Simulation summary

Crystal	Symmetry	Theory	Permittivity at 633 nm (ε1)	Permittivity at 633 nm (ε2)
CaY5Au6	Cmmm	r2SCAN	-4.3	5.5
NiPtSn2	P-3m1	r2SCAN	-4.6	12
YNi2Zn10	Fmmm	r2SCAN	-7.1	22
Ru2MoGa	Fm-3m	r2SCAN	26	31
Ba2Ta5O9	P4/mmm	r2SCAN	1.6	6.6
NaSrB12	Fm-3m	r2SCAN	2.2	0.46
RuIr2	Immm	r2SCAN	-25	43
Y6Sb2PTe3	C2/m	r²SCAN+rVV10	6.5	5.0
La2Au3Sb	Pmm2	r2SCAN	2.8	17
CaNiZn11	C2/m	r2SCAN	-7.8	23
SeBr2 (selenium dibromide)	Fd-3m	r²SCAN+rVV10	3.0	12
Sr3Rh4Sb4	Immm	r2SCAN	-2.3	12
Rh3In2Sn2	R-3m	r2SCAN	-3.7	16
CaMgPt2Si2	P-3m1	r2SCAN	-4.6	8.6
CuAuSb4	P21/c	r2SCAN	-11	33
Ca3Zn2In4	C2/m	r2SCAN	-9.2	26
Sc2AlB6	Pbam	r2SCAN	4.0	10
Ti4Ru3Cu	Pmmm	r2SCAN	13	24
Ca3Ga2Sn4	C2/m	r2SCAN	9.4	22
Sc3AuZn2	P-3m1	r2SCAN	-0.02	13
Ca6Pd5Au	Immm	r2SCAN	-12	8.0
Ca2Pd5Ga2Al	P4/mbm	r2SCAN	-9.4	12
Y6RhZn5	Cmmm	r2SCAN	0.35	13
Ca2Pt4Ga3	Cmce	r2SCAN	-7.0	15